[r2SCAN] hexagonal ordered Hf0.75Zr0.125Ti0.125 (space group P-6m2), (11-20) facet: surface energy = 1.94 J/m2